Simulation summary

According to r2SCAN+rVV10, the reaction N-TaCl4* + N2H4 → N-TaCl3(NHNH2)* + HCl (co-reactant's ligand exchange; following N-H* + TaCl5 → N-TaCl4* + HCl; the grafted Ta is bonded to one N of the surface; one surface proton has also moved) on NH2/NH-terminated β-Si3N4(0001) (6.0 and 6.0 nm⁻², respectively) (1.50 nm² surface cell) has a highest occupied level of the slab (before the step, relative to vacuum) of -5.93 eV and a lowest unoccupied level of the slab (before the step, relative to vacuum) of -3.45 eV.

According to ωB97X-D3(BJ), the transition state of the gas-phase silylation Ni(Me-amd)2 + Si2H6 → Ni(Me-amd)(SiH3) + SiH3N(C(CH3)(NCH3))(CH3) (triplet path; Me-amd: N,N'-dimethylacetamidinate) has a Si-N distance (forming bond) of 1.84 Å and a Si-N Mayer bond order (forming bond) of 0.81.

According to r2SCAN+rVV10, Be-Ti codoped zincblende AlN with 8.33% and 8.33% of the cations replaced, respectively (fully relaxed, single Al40Be4Ti4N48 SQS) has a mean Bader charge of Al of 2.49 e, a mean Bader charge of Ti of 2.02 e, a mean Bader charge of Be of 1.73 e and a mean Bader charge of N of -2.39 e.

At the PBEsol (partly with r2SCAN force constants) + T-matrix and Boltzmann transport level, Al_i in GaP (q = +1, defect density 1×10²⁰ cm⁻³, RTA at 300 K, without phonon-carrier scattering) (remark: the same calculation in r2SCAN missed its lab check on dopants that give free carriers; the defect's scattering is probably a little low; may not be converged in the phonon mesh) shows a phonon frequency (below which 50% of the heat is carried) of 1.2 THz and a phonon mean free path (below which 50% of the heat is carried) of 720 nm.

At the transition-state theory on PBEsol with r2SCAN+rVV10's prefactor level, a single W adatom on Mo(110) with 0.25 ML Pd substituted into the top layer (remark: not checked against measurements; the added element's arrangement is assumed) shows a rate per path of hopping in the easiest direction (25 °C) of 1e-10 s⁻¹, a rate per path of hopping in the easiest direction (100 °C) of 3e-06 s⁻¹, a rate per path of hopping in the easiest direction (250 °C) of 0.37 s⁻¹ and a rate per path of hopping in the easiest direction (400 °C) of 250 s⁻¹.

At the RPBE//rev-vdW-DF2 level, CF3C(O)2CC(CF3)O(ads) → CF3C(O)CC(CF3)O(ads) + O(ads) on the Ir(100) surface shows an activation barrier from the adsorbed reactant of 0.21 eV.

At the DFT (r2SCAN) level, a Ga atom (bonded to 4 O; 3.77 Å from the defect) at an O vacancy holding one H (charge -1; as H on metal; the missing O was bonded to 3 Ga; nearest metals Ga at 1.4 Å, Ga at 1.7 Å, Ga at 2.1 Å, Ga at 3.1 Å and Ga at 3.5 Å) in amorphous Ga2O3 (a-Ga2O3) (remark: such values missed their lab check; a learned potential made the glass; metals trap two of the electrons) shows a quadrupole coupling C_Q of ⁷¹Ga of -20.0 MHz and a field-gradient asymmetry η of 0.11.

According to r2SCAN+rVV10, Al-doped monoclinic HfO2 (P21/c) with Al on 12.5% of cation sites and charge-compensating vacancies on 3.12% of O sites (Hf28Al4O62 SQS supercell, one configuration, matched to the polar phase's (111) plane at +2% biaxial strain, own lowest-energy orientation) (remark: not checked against measurements; the monoclinic phase is strongly distorted) has a computed band gap (counting any defect levels) of 4.34 eV.

According to CCSD(T)//ωB97X-D3(BJ), the gas-phase dissociative electron attachment e⁻ + ScCl3(NHMe2) → ScCl3⁻ + HNMe2 (remark: not checked against measurements) has a thermochemical threshold energy at 0 K of 0.21 eV.

According to r2SCAN+rVV10, a short-circuited CoSi2(001)/HfO2(001)/CoSi2(001) capacitor with a ferroelectric Pca2_1 film and Co-terminated electrodes (idealized single-domain stack with sharp interfaces, film of 8 cation planes, its in-plane lattice imposed on CoSi2 (CaF2 prototype), polarization taken as the change from cubic fluorite) (remark: not checked against measurements; the electrode is strained by up to 5.6%) has an out-of-plane electric field in the film (negative if it opposes the polarization) of 9.5 MV/cm.

At the optB88-vdW//rev-vdW-DF2 level, dissociation of adsorbed Ti(CH3)Cl3 into adsorbed TiCl3 and CH3 on the Si-terminated (111) surface of C54 TiSi2 carrying 5.9 I atoms per nm² (1.36 nm² surface supercell) (remark: the same calculation in rev-vdW-DF2 missed its lab check on clean surfaces' barriers; the layer has a lower arrangement that the search missed; only an estimate, as no saddle converged; it binds differently on the clean surface) shows an energy of the transition state less that on the clean surface, both relative to the gas of 0.82 eV.

According to rev-vdW-DF2, Si/Ti-terminated Ti5Si3(0001) with one Ti atom 0.2 Å below the surface replaced by Ag has a height of Ag above the clean surface's top atoms of -0.23 Å, a displacement of Ag from the lattice site of 0.16 Å, a distance from Ag to the nearest Si of 2.60 Å, a distance from Ag to the nearest Ti of 3.01 Å, a Bader charge of Ag of -0.53 e and a largest displacement of a host atom of 0.12 Å.

According to r2SCAN-D4/SMD//B3LYP-D4, the rupture of the Si–N linkage of SiF3-N(SiH3)2, a molecular model of silicon nitride, by HF together with H3PO4 in aqueous medium (associative reaction path, 1 M etchant as a preformed complex, 3 added explicit waters) (remark: this method missed its lab check; the change with temperature is unreliable; another of the molecules may react from a side branch more easily; ωB97M-V's Si-N barriers are far below those from measured etch rates) has a log10 of the Eyring rate per bond in s⁻¹ (80 °C, 1 mol/L of preassociated etchant) of 6.8.

At the RPBE//rev-vdW-DF2 level, the reaction Co(EtCp)2* → Co(cyclo[C(CHCH3)CHCHCHCH])(EtCp)* + H* on Si-terminated CoSi2(111) precovered with 6.1 Co per nm² (1.49 nm² surface supercell) shows an activation barrier from the adsorbed reactant of 0.53 eV and an energy of the transition state relative to the gas-phase reactant of 0.38 eV.

At the level of a collision-limit estimate on PBE0-D3(BJ), the gas-phase reaction Sc(OAc)3 → Sc(OAc)2 + OAc (remark: not checked against measurements) shows a log10 of an upper bound on the high-pressure rate constant in s⁻¹ (200 °C) of -39.0, a log10 of an upper bound on the high-pressure rate constant in s⁻¹ (300 °C) of -28.8 and a log10 of an upper bound on the high-pressure rate constant in s⁻¹ (400 °C) of -21.5.

According to DD-PBE0 on HSE06 geometries, the (F_O + Ti_Hf) complex in ordered Hf0.5Zr0.5O2 (space group Pc, No. 7) (polar orthorhombic phase, Hf and Zr in alternate (001) planes, charge 0, spin 1/2, on the O site with 2 Hf and 1 Zr at a mean 2.11 Å, about C1 symmetry, nucleus: O with 1 Hf at 2.02 Å, 1 Zr at 2.11 Å and 1 Ti at 2.12 Å, 2.12 Å from the atom with the most spin) has an isotropic ¹⁷O hyperfine coupling a of 2.42 MHz, an axial ¹⁷O hyperfine coupling b (A∥ = a + 2b) of -2.04 MHz, a quadrupole coupling eQVzz/h of ¹⁷O of 1.72 MHz and a net spin on the atom (in its Voronoi cell) of 0.016 electrons.

At the hybrid DFT (HSE06) level, the (N_O + Si_In) complex in c-In2O3 (ground-state structure at each charge state q) (remark: not checked against measurements) shows a lowest principal value of the elastic dipole (positive if it expands the crystal) (charge +4, Fermi level at the valence band top) of 4.9 eV, a middle principal value of the elastic dipole (positive if it expands the crystal) (charge +4, Fermi level at the valence band top) of 9.8 eV and a highest principal value of the elastic dipole (positive if it expands the crystal) (charge +4, Fermi level at the valence band top) of 18.5 eV.

At the r2SCAN on HSE06 geometries level, the (Zn_Si + Li_i) complex in Si (charge 0, spin 1/2, about C1 symmetry, nucleus: Si with 4 Si at 2.36 to 2.37 Å, 5.91 Å from the atom with the most spin) (remark: probably depends on the cell's size) shows a net spin on the atom (in its Voronoi cell) of 0.029 electrons.

According to HSE06 on r2SCAN geometries, a Ga atom (bonded to 5 O at 1.86 to 2.07 Å) in amorphous InGaZnO_x (In/Ga/Zn molar ratio 1/4/1) (defect-free quenched configuration #7) (remark: such values missed their lab check; a learned potential made the glass) has a quadrupole coupling C_Q of ⁷¹Ga of -14.9 MHz.

At the optB88-vdW on rev-vdW-DF2 geometries level, an ordered monolayer of the carboxylic acid C7H6O2 (R-COOH → RCOO* + ½ H2, R = phenyl) on bare (110)-oriented niobium surface (packing density 5.21 molecules/nm², 2 per supercell) (remark: this kind of calculation missed its lab check; such changes were mostly too negative; noisy by about 0.05 eV; a carboxylate has bent over, and binds through its carbon too) shows a change in work function on coating of -0.99 eV.

At the r2SCAN-D4/SMD//B3LYP-D4 with no outer waters level, the aqueous conversion of [WO2(C6H4O2)2]²⁻ (distorted octahedral, singlet, ligand bound by 4 phenolic O) to [WO2(C6H4O2)(C6H5O2)(OH)]²⁻ (octahedral, singlet, ligand bound by 3 phenolic O, protonated at phenolic O) (balanced by liquid water; ligand, in any protonation state: catecholate) (remark: not checked against measurements) shows a standard Gibbs energy change at 25 °C of 26.2 kJ/mol.

According to RPBE on rescaled r2SCAN geometries, a free-standing 0.99 nm thick (010) film of ZrSi2 (space group Cmcm, No. 63) ([001] transport at 300 K, 6 atomic layers, two Si-terminated surfaces with an as-cut outer Si–Zr interlayer distance of 2.14 Å) (remark: not checked against measurements) has a ballistic conductance per width (Fermi level shifted by -0.2 eV) of 10.3 G₀/nm, a ballistic conductance per width (Fermi level shifted by -0.1 eV) of 11.2 G₀/nm, a ballistic conductance per width (Fermi level shifted by +0.1 eV) of 9.14 G₀/nm and a ballistic conductance per width (Fermi level shifted by +0.2 eV) of 7.81 G₀/nm.

At the HISS level, V_O with H and F added, near the amorphous SiO2/amorphous InGaZnO4 interface (within non-crystalline InGaZnO4, 1.2 Å from interface no. 2) (remark: one site in one model; includes a wider rearrangement of the stack; a lower structure may be missing; not checked against measurements) shows a binding energy (positive if bound) relative to a free H atom and a free F atom (charge +2 before and after) of 8.46 eV, a binding energy (positive if bound) relative to a free H atom and a free F atom (Fermi level at the VBM of amorphous InGaZnO4) of 8.46 eV and a binding energy (positive if bound) relative to a free H atom and a free F atom (Fermi level at mid-gap of amorphous InGaZnO4) of 8.46 eV.

According to r2SCAN on r2SCAN+rVV10 geometries, a C atom (bonded to H, O and C, and to 2 W of the surface) of intact adsorbed benzaldehyde on bare (110)-oriented tungsten surface (adsorption density 0.88 nm⁻²) has a Bader charge of C (ground state) of 0.26 e, a Bader charge of C (with the core hole, counting its charge) of -0.67 e and an adsorbate's gain of Bader electrons with the core hole (which overstates the charge transfer) of 0.80.

According to DFT (PBEsol), diffusion of the pair of substitutional La and a vacancy on Hf sites along the (100) twin boundary in monoclinic HfO2 (charge state q = -5) (remark: the same calculation in r2SCAN missed its lab check; no finite-size charge correction) has a migration barrier (along [010]) of 3.51 eV, a migration barrier (along [001]) of 3.45 eV and a migration barrier in the easiest direction minus the bulk's of 0.06 eV.

According to r2SCAN+rVV10, a slab model of the monoclinic ZrO2 (001) surface (P21/c, free-standing, 6 cation layers) (2×1 cell, bare, 1 Zn on Zr sites and 1 O vacancy per 54 Å² cell, dopants in the outermost cation layer) (remark: not checked against measurements) has a mean change on doping in the bond vectors of cation layer 1 (counted from the face near the dopants) of 0.49 Å, a mean change on doping in the bond vectors of cation layer 2 (counted from the face near the dopants) of 0.24 Å, a mean change on doping in the bond vectors of cation layer 3 (counted from the face near the dopants) of 0.07 Å, a mean change on doping in the bond vectors of cation layer 4 (counted from the face near the dopants) of 0.03 Å, a mean change on doping in the bond vectors of cation layer 5 (counted from the face near the dopants) of 0.02 Å and a mean change on doping in the bond vectors of cation layer 6 (counted from the face near the dopants) of 0.01 Å.

At the hybrid DFT (HSE06) level, Mg_B in c-BN (charge 0, spin 1/2, about C3v symmetry, nucleus: N with 3 B at 1.53 Å and 1 Mg at 1.87 Å, with the most spin) shows a principal ¹⁴N hyperfine value (smallest in size) of -3.34 MHz, a principal ¹⁴N hyperfine value (middle in size) of -3.34 MHz, a principal ¹⁴N hyperfine value (largest in size) of 71.0 MHz and a core-polarization part of the isotropic ¹⁴N hyperfine coupling of -24.8 MHz.

According to hybrid DFT (HSE06), the (Si_Y + V_O) complex in cubic Y2O3 (space group Ia-3, No. 206) (charge 0, spin 1/2, on the Y site with 6 O at a mean 2.28 Å, about C1 symmetry, nucleus: Y with 5 O at 2.21 to 2.32 Å, 3.22 Å from the atom with the most spin) (remark: this charge is never the stable one; the isotropic part lacks core polarization) has an isotropic ⁸⁹Y hyperfine coupling a of 4.38 MHz and an axial ⁸⁹Y hyperfine coupling b (A∥ = a + 2b) of -1.72 MHz.

At the r2SCAN+rVV10 level, the band of the O-H stretch of weakly hydrogen-bonded OH bonded to two Al (2 modes per cell) at the reacting site before the step O-H* + (O)2MoF4* → (O)3MoF3* + HF (earlier: MoF6 binds at O-H and loses F as HF, then the grafted group loses F as HF to another O-H) on OH-terminated α-Al2O3(0001) with 15.3 bridging OH nm⁻² (1.4 nm² supercell) (remark: such values missed their lab check in r2SCAN+rVV10) shows a harmonic wavenumber of the band's lowest mode of 3790 cm-1 and a harmonic wavenumber of the band's highest mode of 3805 cm-1.

According to DFT (PBEsol), the antipolar Pbca phase of Hf0.25Zr0.75O2 with Gd substituted on 6.25% of the cation sites and 1.56% of the O sites vacant for charge compensation (fully relaxed, single Zr23Hf7Gd2O63 SQS) (remark: not checked against measurements) has a shortest edge of the pseudocubic cell of 5.035 Å, a middle edge of the pseudocubic cell of 5.097 Å and a longest edge of the pseudocubic cell of 5.257 Å.

According to PBEsol on HSE06 geometries, Mg on Ga's site next to interstitial F in wurtzite GaN (space group P63mc) (charge -1, spin 1/2, about Cs symmetry, nucleus: N with 4 Ga at 1.94 to 1.96 Å, 2.77 Å from the atom with the most spin) has an isotropic ¹⁴N hyperfine coupling a of 12.0 MHz, an axial ¹⁴N hyperfine coupling b (A∥ = a + 2b) of 4.77 MHz, a quadrupole coupling eQVzz/h of ¹⁴N of 0.15 MHz and a net spin on the atom (in its Voronoi cell) of 0.092 electrons.

According to HSE06 on r2SCAN geometries, an O atom (bonded to 1 In, 1 Ga and 1 Zn at 1.85 to 2.14 Å) in amorphous In-Ga-Zn oxide (In:Ga:Zn = 2:1:3) (defect-free, quenched sample 7) (remark: such values missed their lab check; a learned potential made the glass) has a quadrupole coupling C_Q of ¹⁷O of 4.42 MHz.